{"compound": "(101)-oriented Hf₂Si surface", "space_group": "No. 140", "system": "10.0 Å film", "method": "LDA", "surface energy [J/m2]": 2.48}
{"compound": "(112̄0)-oriented ordered In₀.₄Ga₀.₆P surface", "space_group": "No. 160", "system": "5.9 Å film", "method": "LDA", "remark": "doubtful: it includes the strain energy of another functional's geometry", "surface energy [J/m2]": 0.91}
{"compound": "(010)-oriented GeSe₂O₆ surface", "space_group": "No. 14", "system": "7.0 Å film", "method": "PBE", "electron affinity [eV]": 4.18}
{"compound": "Co₂Ni₂Si₇Ge", "space_group": "No. 42", "system": "Si-site In (site 1 of 5), 1 in 14", "method": "LDA", "density of states within about 0.4 eV of the Fermi level [states/eV per atom]": 0.273}
{"compound": "WMoSi4", "space_group": "Cmmm", "method": "PBEsol", "remark": "without LO-TO splitting", "highest zone-center phonon [cm-1]": 441}
{"compound": "ordered GaSe₀.₇₅S₀.₂₅", "space_group": "No. 8", "system": "two-dimensional crystal, 2 layers", "method": "r²SCAN+D3(BJ)", "cleavage energy [J/m2]": 0.27}
{"compound": "InAlPAs", "space_group": "P3m1", "system": "(11-20) surface, 4.1 Å film", "method": "HSE06", "theoretical band gap [eV]": 2.75}
{"compound": "B1 YBi", "method": "r²SCAN+rVV10", "remark": "doubtful: it includes the strain energy of another functional's geometry", "formation energy [eV/atom]": -1.13, "measured": "formation enthalpy = -44 kcal/mol (NaCl type)"}
{"compound": "Sc2O3", "space_group": "R-3", "method": "PBEsol", "theoretical smallest direct gap [eV]": 4.112, "measured": "Sc2O3 (Ia-3): band gap = 6.0 eV (approximate)"}
{"compound": "wurtzite AlP", "space_group": "P63mc", "system": "(11-20) surface, 5.8 Å film", "method": "LDA", "theoretical smallest direct gap [eV]": 1.442, "measured": "bulk AlP (F-43m): smallest direct gap = 3.6 eV (298 K)"}
{"compound": "rock-salt NaBr", "space_group": "Fm-3m", "system": "(110) surface, 6.4 Å film", "method": "HSE06", "ionization potential [eV]": 6.66}
{"compound": "3R-WS2", "space_group": "R3m", "method": "MACE-MPA-0 (machine-learned potential)", "remark": "doubtful: it includes the strain energy of another functional's geometry", "formation energy [eV/atom]": -0.80, "measured": "WS2 (hexagonal, P63/mmc): formation enthalpy = -259.4 kJ/mol (298 K)"}